r2SCAN on HSE06 geometries run on alpha-quartz SiO2 in P3221, F on O's site next to P on Si's site, charge +1, spin 1/2, about C1 symmetry, nucleus: P with 3 O at 1.53 to 1.55 Å, part of the defect and with the most spin (remark: this charge is never the stable one; the isotropic part lacks core polarization) finished: isotropic ³¹P hyperfine coupling constant = 2936 MHz, dipolar ³¹P hyperfine coupling T (A∥ = A_iso + 2T) = 180 MHz
hybrid DFT (HSE06) run on InP (indium phosphide), phosphorus self-interstitial (P_{i}), charge 0, spin 1/2, about Cs symmetry, nucleus: P with 1 P at 2.13 Å and 3 In at 2.52 to 2.62 Å, 2.13 Å from the atom with the most spin (remark: the isotropic part lacks core polarization) finished: isotropic ³¹P hyperfine coupling constant = 8.35 MHz, dipolar ³¹P hyperfine coupling T (A∥ = A_iso + 2T) = 71.6 MHz
PBEsol on HSE06 geometries run on MgO (magnesium oxide), phosphorus-for-oxygen substitution (P_{O}), charge +2, spin 1/2, about C2 symmetry, nucleus: P with 1 O at 1.74 Å and 4 Mg at 2.24 to 2.41 Å, part of the defect and with the most spin (remark: this charge is never the stable one; the isotropic part lacks core polarization; in a test radical the isotropic part was over 25% off the all-electron value) finished: isotropic ³¹P hyperfine coupling constant = 82.4 MHz, dipolar ³¹P hyperfine coupling T (A∥ = A_iso + 2T) = 236 MHz
PBEsol on HSE06 geometries run on β-silicon nitride, phosphorus-for-nitrogen substitution (P_{N}), charge +1, spin 1/2, on the N site with 3 Si at a mean 1.73 Å, about C3h symmetry, nucleus: P with 3 Si at 2.12 to 2.13 Å, part of the defect and with the most spin (remark: this charge is never the stable one; the isotropic part lacks core polarization; in a test radical the isotropic part was over 25% off the all-electron value) finished: isotropic ³¹P hyperfine coupling constant = 200 MHz, dipolar ³¹P hyperfine coupling T (A∥ = A_iso + 2T) = 239 MHz
PBEsol on HSE06 geometries run on corundum (alumina), phosphorus-for-aluminum substitution (P_{Al}), charge -1, spin 1/2, about C3 symmetry, nucleus: P with 3 O at 1.88 to 1.90 Å, part of the defect and with the most spin (remark: the isotropic part lacks core polarization; in a test radical the isotropic part was over 25% off the all-electron value) finished: isotropic ³¹P hyperfine coupling constant = -79.8 MHz, dipolar ³¹P hyperfine coupling T (A∥ = A_iso + 2T) = 317 MHz
PBEsol on HSE06 geometries run on GaP (gallium phosphide), complex of a gallium vacancy and a phosphorus vacancy (V_{Ga}–V_{P}), charge +2, spin 1, about Cs symmetry, nucleus: P with 3 Ga at 2.35 to 2.36 Å, with the most spin (remark: the isotropic part lacks core polarization; in a test radical the isotropic part was over 25% off the all-electron value) finished: isotropic ³¹P hyperfine coupling constant = 196 MHz, dipolar ³¹P hyperfine coupling T (A∥ = A_iso + 2T) = 71.6 MHz
hybrid DFT (HSE06) run on AlN (aluminum nitride), phosphorus-for-nitrogen substitution (P_{N}), charge +1, spin 1/2, about C3v symmetry, nucleus: P with 4 Al at 2.22 to 2.42 Å, part of the defect and with the most spin (remark: the isotropic part lacks core polarization) finished: isotropic ³¹P hyperfine coupling constant = 41.5 MHz, dipolar ³¹P hyperfine coupling T (A∥ = A_iso + 2T) = 208 MHz
hybrid DFT (HSE06) run on GaN (gallium nitride), complex of a phosphorus-for-nitrogen substitution and the hydrogen interstitial (P_{N}–H_{i}), charge 0, spin 1/2, about Cs symmetry, nucleus: P with 1 H at 1.69 Å and 4 Ga at 2.22 to 2.27 Å, part of the defect, 1.69 Å from the atom with the most spin (remark: this charge is never the stable one; the isotropic part lacks core polarization) finished: isotropic ³¹P hyperfine coupling constant = 290 MHz, dipolar ³¹P hyperfine coupling T (A∥ = A_iso + 2T) = 29.3 MHz
PBEsol on HSE06 geometries run on 4H-silicon carbide in P63mc, complex of a fluorine-for-carbon substitution and a phosphorus-for-silicon substitution (F_{C}–P_{Si}), 4H polytype, charge +1, spin 1/2, on the hexagonal site of Si and the quasi-cubic site of C, about C1 symmetry, nucleus: P with 3 C at 1.84 to 1.87 Å, part of the defect, 3.23 Å from the atom with the most spin (remark: the isotropic part lacks core polarization; in a test radical the isotropic part was over 25% off the all-electron value) finished: isotropic ³¹P hyperfine coupling constant = 649 MHz, dipolar ³¹P hyperfine coupling T (A∥ = A_iso + 2T) = 32.7 MHz
r2SCAN on HSE06 geometries run on zinc-blende Si0.5Ge0.5, complex of a phosphorus-for-germanium substitution and a silicon vacancy (P_{Ge}–V_{Si}), an ordered alloy, charge -1, spin 1, about C3v symmetry, nucleus: P with 3 Si at 2.30 Å, part of the defect, 3.72 Å from the atom with the most spin (remark: the ground state is unsure; the isotropic part lacks core polarization) finished: isotropic ³¹P hyperfine coupling constant = -0.10 MHz, dipolar ³¹P hyperfine coupling T (A∥ = A_iso + 2T) = -0.01 MHz